Within DFT-r2SCAN, HfO<sub>2</sub> (space group Pbca, no. 61) (at 300 K) is found to have a frequency below which heat is carried (50%) of 76 cm-1 and a frequency below which heat is carried (90%) of 254 cm-1. Y<sub>2</sub>CSe (space group R3m, no. 160) (at 300 K) was studied in DFT-r2SCAN, where its lattice thermal conductivity (a) equals 10 W/(m K), its lattice thermal conductivity (b) equals 10 W/(m K) and its lattice thermal conductivity (c) equals 8.1 W/(m K).